First-principles data

HSE06//r²SCAN+rVV10 predicts that diamond(111), with one H on each top C atom, after adsorbing 1.1 HF per nm² (0.88 nm² cell) (remark: a rebuilt layer, which a real surface needn't reach; r2SCAN+rVV10 missed its lab check on level shifts; this coverage is unstable against its neighbours, or a lower structure was missed) has a highest occupied energy level in the top half of the slab with respect to vacuum of -4.71 eV and a LUMO level of the upper half of the slab relative to vacuum of -0.65 eV.

r²SCAN+rVV10 predicts that GaN (10-10) slab, F-capped at every top Ga and H-capped at every top N, with 1.0 HF/nm² adsorbed (0.99 nm² surface cell) has a highest occupied energy level in the top half of the slab with respect to vacuum of -8.13 eV and a LUMO level of the upper half of the slab relative to vacuum of -5.20 eV.

HSE06//r²SCAN+rVV10 gives rutile-type SnO2(110) with an adsorbed coverage of 9.3 H per nm² on the initially bare surface (1.29 nm² surface cell) (remark: a rebuilt layer, which a real surface needn't reach; sensitive to the slab's thickness) a highest occupied energy level in the top half of the slab with respect to vacuum of -4.63 eV and a LUMO level of the upper half of the slab relative to vacuum of -2.57 eV.

r²SCAN+rVV10 predicts that AlN(10-10), with one OH on each top Al and one H on each top N, after adsorbing 6.5 HCl per nm² (0.93 nm² cell) (remark: a rebuilt layer, which a real surface needn't reach; the starting surface has a lower form) has a highest occupied energy level in the top half of the slab with respect to vacuum of -5.59 eV and a LUMO level of the upper half of the slab relative to vacuum of -1.19 eV.

HSE06//r²SCAN+rVV10 gives initially clean Ge(100)-p(2×2) with buckled dimers after adsorption of 6.3 S atoms per nm² (1.28 nm² surface cell) (remark: a rebuilt layer, which a real surface needn't reach; r2SCAN+rVV10 missed its lab check on level shifts) a highest occupied energy level in the top half of the slab with respect to vacuum of -5.75 eV and a LUMO level of the upper half of the slab relative to vacuum of -4.95 eV.

HSE06//r²SCAN+rVV10 predicts that hexagonal La2O3(0001), initially bare, with 7.5 O per nm² each replaced by 2 F (1.20 nm² surface cell) (remark: a rebuilt layer, which a real surface needn't reach) has a highest occupied energy level in the top half of the slab with respect to vacuum of -6.25 eV and a LUMO level of the upper half of the slab relative to vacuum of -0.87 eV.

HSE06//r²SCAN+rVV10 predicts that OH-terminated Si(111) (one OH per top Si) with 7.8 OH per nm² replaced by Cl (1.15 nm² surface cell) (remark: r2SCAN+rVV10 missed its lab check on level shifts) has a highest occupied energy level in the top half of the slab with respect to vacuum of -6.25 eV and a LUMO level of the upper half of the slab relative to vacuum of -4.63 eV.